Computed values

Crystal; Theory; Reactant V-H distance to the leaving group [Å]; Wiberg-Mayer bond order to the leaving group (total); Relaxed bond force constant k_relaxed for the bond that dissociates [N/m]; Bader charge of the leaving ligand in the reactant [e]; Vertical electronic dissociation energy (unrelaxed fragments) [kJ/mol]
gas-phase reaction V(O)H3 → V(O)H2 + H; PBE0-D3(BJ); 1.628; 0.87; 201; -0.38; 213